Formula  Case  Theory  Remark  Thermochemical threshold at 0 K [eV]
dissociative electron capture by HC3N in the gas phase giving NCC + CH⁻  parent molecule: cyanoacetylene  PBE0-D3(BJ)//ωB97X-D3(BJ)  not checked against measurements  7.93
Cl-atom loss on electron ionization of gaseous VOCl3 (products: VOCl2⁺ + Cl + 2 e⁻)  -  ωB97M-V//ωB97X-D3(BJ)  not checked against measurements  13.14
gas-phase ion-pair formation e⁻ + AlHMe → AlMe⁺ + H⁻ + e⁻  -  ωB97M-V//ωB97X-D3(BJ)  not checked against measurements  8.81
the gas-phase dissociative electron attachment e⁻ + RuO2Cl2 → RuOCl2⁻ + O  -  CCSD(T)//ωB97X-D3(BJ)  not checked against measurements; a large triples correction  0.94